At the RPBE on rescaled rev-vdW-DF2 geometries level, inward diffusion of F at the Ni/Si-terminated NiSi(010) surface (axes b < a < c, the most weakly bound atom of an adsorbed layer of 5.2 F atoms/nm² (3 per cell), with the others left on the surface, from its most stable site on the surface to that up to 2.15 Å deep) (remark: not checked against measurements; the saddle leads to a state with a displaced host atom) shows an overall barrier (without zero-point energy) of 4.02 eV.